{"compound": "HfWO5", "space_group": "Pmn2_1, #31", "method": "r²SCAN", "electron effective mass [m_e]": 0.77}
{"compound": "TiNbFe4", "space_group": "F-43m, #216", "method": "GGA-PBE", "calculated bandgap [eV]": 0.0}
{"compound": "HfZrNi6B", "space_group": "P4mm, #99", "method": "GGA-PBE", "formation energy from the elements [eV atom⁻¹]": -0.5}
{"compound": "Ta3Mo3Co7", "space_group": "R3m, #160", "method": "BLYP", "calculated bandgap [eV]": 0.0}